Computed values

| Crystal | Case | Method | Remark | Quadrupole coupling C_Q of ⁷¹Ga [MHz] |
|---|---|---|---|---|
| amorphous form of InGaZnO4 | Ga atom (bonded to 4 O; to 5 O without the defect; 2.93 Å from the defect) at an O vacancy (charge +2; the missing O was bonded to 1 Ga and 3 Zn; nearest metals Zn at 2.1 Å, Zn at 2.6 Å, Zn at 2.7 Å, Ga at 2.9 Å and In at 3.5 Å) | LAK on r2SCAN geometries | such values missed their lab check; a learned potential made the glass | -25.6 |